Simulation summary

With CCSD(T)//PBE0-D3(BJ), we obtain for the gas-phase reaction Se(SH)2 → Se(SH) + SH (remark: not checked against measurements) a bond dissociation enthalpy at 298 K of 209.5 kJ/mol.

With ωB97M(2)//PBE0-D3(BJ), we obtain for the gas-phase reaction ZrCl3(NEtMe) → ZrCl3 + NEtMe (remark: not checked against measurements) a bond dissociation enthalpy at 298 K of 383.4 kJ/mol.

With r²SCAN-D4//PBE0-D3(BJ), we obtain for the gas-phase reaction TaF4(OSiMe3) → TaF4 + OSiMe3 (remark: not checked against measurements) a bond dissociation enthalpy at 298 K of 509.6 kJ/mol.

With PBE0-D3(BJ), we obtain for the gas-phase reaction FeF2 → FeF + F (remark: a ground state's spin is unsure) a bond dissociation enthalpy at 298 K of 542.4 kJ/mol and a reaction entropy at 298 K and 1 bar of 132 J/(mol K).

With ωB97M-V//PBE0-D3(BJ), we obtain for the gas-phase reaction Pb(NH2)4 → Pb(NH2)3 + NH2 (remark: not checked against measurements) a bond dissociation enthalpy at 298 K of 204.3 kJ/mol, a Gibbs energy of reaction at 298 K and 1 bar of 159 kJ/mol, a Gibbs energy of reaction at 500 K and 1 bar of 126 kJ/mol and a Gibbs energy of reaction at 700 K and 1 bar of 93 kJ/mol.

With r²SCAN-D4//PBE0-D3(BJ), we obtain for the gas-phase reaction Ge(tBu)Cl3 → GeCl3 + tBu a bond dissociation enthalpy at 298 K of 269.7 kJ/mol.

Calculations on the gas-phase reaction MnCp(vtms)(CO)2 → MnCp(CO)2 + SiMe3(vinyl) (vtms: vinyltrimethylsilane) with r²SCAN-D4//PBE0-D3(BJ) (remark: this method missed its lab check; a ground state's spin is unsure) yield a bond dissociation enthalpy at 298 K of 147.2 kJ/mol.

With CCSD(T)//PBE0-D3(BJ), we obtain for the gas-phase reaction FeF3 → FeF2 + F a bond dissociation enthalpy at 298 K of 356.4 kJ/mol.

Calculations on the gas-phase reaction Sc(EtCp)3 → Sc(EtCp)2 + EtCp with PBE0-D3(BJ) (remark: not checked against measurements) yield a bond dissociation enthalpy at 298 K of 282.6 kJ/mol and a reaction entropy at 298 K and 1 bar of 216 J/(mol K).

Calculations on the gas-phase reaction MnCl(CO)5 → MnCl(CO)4 + CO with PBE0-D3(BJ) (remark: this method missed its lab check) yield a bond dissociation enthalpy at 298 K of 118.9 kJ/mol and a reaction entropy at 298 K and 1 bar of 166 J/(mol K).

Calculations on the gas-phase reaction GaCl2(NEtMe) → GaCl2 + NEtMe with ωB97M-V//PBE0-D3(BJ) (remark: not checked against measurements) yield a bond dissociation enthalpy at 298 K of 304.5 kJ/mol, a Gibbs energy of reaction at 298 K and 1 bar of 249 kJ/mol, a Gibbs energy of reaction at 500 K and 1 bar of 210 kJ/mol and a Gibbs energy of reaction at 700 K and 1 bar of 172 kJ/mol.

Calculations on the gas-phase reaction Pt(CO)3(PF3) → Pt(CO)3 + PF3 with ωB97M-V//PBE0-D3(BJ) (remark: not checked against measurements) yield a bond dissociation enthalpy at 298 K of 75.1 kJ/mol, a Gibbs energy of reaction at 298 K and 1 bar of 25 kJ/mol, a Gibbs energy of reaction at 500 K and 1 bar of -11 kJ/mol and a Gibbs energy of reaction at 700 K and 1 bar of -46 kJ/mol.

With ωB97M-V//PBE0-D3(BJ), we obtain for the gas-phase reaction SiHCl3 → SiCl3 + H a bond dissociation enthalpy at 298 K of 387.9 kJ/mol, a Gibbs energy of reaction at 298 K and 1 bar of 352 kJ/mol, a Gibbs energy of reaction at 500 K and 1 bar of 327 kJ/mol and a Gibbs energy of reaction at 700 K and 1 bar of 301 kJ/mol.

With r²SCAN-D4//PBE0-D3(BJ), we obtain for the gas-phase reaction InCl2(acac) → InCl(acac) + Cl (acac: acetylacetonato) (remark: not checked against measurements) a bond dissociation enthalpy at 298 K of 382.2 kJ/mol.

Calculations on the gas-phase reaction Ti(NMe2)4(OMe2) → Ti(NMe2)4 + Me2O with CCSD(T)//PBE0-D3(BJ) (remark: not checked against measurements; a ligand is only loosely held) yield a bond dissociation enthalpy at 298 K of 15.3 kJ/mol.

With ωB97M(2)//PBE0-D3(BJ), we obtain for the gas-phase reaction CoCp(CO)(PH3) → CoCp(CO) + PH3 (remark: this method missed its lab check; far from the other functionals) a bond dissociation enthalpy at 298 K of 256.2 kJ/mol.